First-principles data

Within optB88-vdW//rev-vdW-DF2, the elementary step CHCCC* + * → CCCC* + H* on Ru(101̄5) (remark: not checked against measurements) is found to have an energy of reaction with all species adsorbed separately of -0.07 eV. the reaction of adsorbed Al(CH₃)₃ with adsorbed MoCl₅ to form adsorbed Al(CH₃)₃Cl and MoCl₄ on Mo(321) was studied in RPBE//rev-vdW-DF2 (remark: this method puts whole depositions too far uphill), where its energy of reaction with all species adsorbed separately equals 0.23 eV. Within optB88-vdW//rev-vdW-DF2, the dissociation of adsorbed CH₂C into adsorbed CHC and H on the Co/Si-terminated CoSi₂(110) surface (remark: not checked against measurements) is found to have an energy of reaction with all species adsorbed separately of 0.56 eV. the reaction CH3CHO* → CH3CO* + H* on Al/Co-terminated CoAl(110) was studied in r2SCAN+rVV10//rev-vdW-DF2 (remark: not checked against measurements; the slab's lower magnetic state isn't used), where its energy of reaction with all species adsorbed separately equals -0.60 eV. splitting of chemisorbed Si₂Cl₆ into adsorbed SiCl₂SiCl₃ and a chlorine adatom on Si-terminated MoSi₂(112) with the tetragonal structure was studied in rev-vdW-DF2 (remark: not checked against measurements), where its energy of reaction with all species adsorbed separately equals -1.52 eV. the surface reaction W(CO)₆(ads) + O(ads) → W(CO)₅(ads) + CO₂(ads) on W(110) was studied in RPBE//rev-vdW-DF2 (remark: this method puts whole depositions too far uphill), where its energy of reaction with all species adsorbed separately equals -2.29 eV. the reaction Ir(Cp)* → Ir* + (Cp)* on Ir(111) was studied in optB88-vdW//rev-vdW-DF2 (remark: this method puts whole depositions too far uphill), where its energy of reaction with all species adsorbed separately equals 0.65 eV. Within r2SCAN+rVV10//rev-vdW-DF2, the reaction SiH2SiH2* → 2 SiH2* on Si-terminated NiSi2(111) (remark: not checked against measurements) is found to have an energy of reaction with all species adsorbed separately of 0.40 eV.